Computed values

InGaZnO4 (P2/m), Zn on In's site, Ga and Zn ordered in rows, charge +1, spin 1, on the In site with 6 O at a mean 2.19 Å, about Cs symmetry, nucleus: O with 2 Zn at 2.04 to 2.05 Å and 2 In at 2.16 to 2.22 Å, 2.61 Å from the atom with the most spin, mean of 2 alike by r2SCAN on HSE06 geometries → quadrupole coupling eQVzz/h of ¹⁷O -3.45 MHz, net spin on the atom (in its Voronoi cell) 0.230 electrons
bixbyite In2O3 (#206), Mg_In-V_In complex, charge 0, spin 1, on the In site with 6 O at a mean 2.18 Å and the In site with 6 O at a mean 2.19 Å, about C1 symmetry, nucleus: O with 3 In at 2.07 to 2.15 Å, 2.82 Å from the atom with the most spin by r2SCAN on HSE06 geometries → quadrupole coupling eQVzz/h of ¹⁷O 5.15 MHz, net spin on the atom (in its Voronoi cell) 0.053 electrons
α-Al2O3 (#167), V_Al, charge -1, spin 1, about C1 symmetry, nucleus: O with 4 Al at 1.85 to 2.08 Å, 2.3 Å from the atom with the most spin, mean of 2 alike by r2SCAN on HSE06 geometries → quadrupole coupling eQVzz/h of ¹⁷O 3.19 MHz, net spin on the atom (in its Voronoi cell) 0.130 electrons
monoclinic ZrO2 (#14), Sb_Zr, charge 0, spin 1/2, about C1 symmetry, nucleus: O with 3 Zr at 2.11 to 2.22 Å, 2.55 Å from the atom with the most spin by DD-PBE0 on HSE06 geometries (remark: this charge is never the stable one; the sign means little, as η is near 1) → quadrupole coupling eQVzz/h of ¹⁷O 0.70 MHz
m-HfO2, Si_Hf-H_i complex, charge 0, spin 1/2, about C1 symmetry, nucleus: O with 1 Si at 1.67 Å and 2 Hf at 2.13 to 2.18 Å, 1.67 Å from the atom with the most spin by r2SCAN on HSE06 geometries (remark: this charge is never the stable one) → quadrupole coupling eQVzz/h of ¹⁷O -2.85 MHz, net spin on the atom (in its Voronoi cell) 0.074 electrons
α-quartz SiO2 (#154), B_Si-B_Si complex, charge -1, spin 1/2, about C1 symmetry, nucleus: O with 1 B at 1.44 Å and 1 Si at 1.60 Å, 2.39 Å from the atom with the most spin by r2SCAN on HSE06 geometries → quadrupole coupling eQVzz/h of ¹⁷O -6.10 MHz, net spin on the atom (in its Voronoi cell) 0.044 electrons
HfZrO4 (#7), C_O, polar orthorhombic phase, Hf and Zr in alternate (001) planes, charge -1, spin 1/2, on the O site with 2 Hf and 2 Zr at a mean 2.19 Å, about C1 symmetry, nucleus: O with 2 Hf at 2.08 to 2.11 Å and 1 Zr at 2.14 Å, 4.27 Å from the atom with the most spin by r2SCAN on HSE06 geometries (remark: this charge is never the stable one) → quadrupole coupling eQVzz/h of ¹⁷O 1.67 MHz, net spin on the atom (in its Voronoi cell) 0.018 electrons
ZnO, In_Zn-V_Zn complex, charge 0, spin 1/2, about C1 symmetry, nucleus: O with 4 Zn at 1.96 to 1.99 Å, 3.01 Å from the atom with the most spin by r2SCAN on HSE06 geometries → quadrupole coupling eQVzz/h of ¹⁷O -0.61 MHz, net spin on the atom (in its Voronoi cell) 0.041 electrons
monoclinic Ga2O3, N_i, charge 0, spin 1/2, about C1 symmetry, nucleus: O with 3 Ga at 1.83 to 1.94 Å, 2.88 Å from the atom with the most spin by r2SCAN on HSE06 geometries → quadrupole coupling eQVzz/h of ¹⁷O 5.39 MHz, net spin on the atom (in its Voronoi cell) 0.014 electrons